Calculated properties

Cu2HgSnTe2S2 (C2); r2SCAN+rVV10; occupied S 3p band centre relative to EF: -4.16 eV
AsC2Sc4 (Cmcm); r2SCAN; occupied As 4p band centre relative to EF: -3.20 eV